Simulation summary

- hexagonal Zr₆PdSe₂ (P6̄2m): PET-MAD-S 1.6 (machine-learned potential) V/N 20.1 Å³ per atom
- orthorhombic Ag₇Mg (Fmmm): DFT (PBEsol) bulk modulus B 108 GPa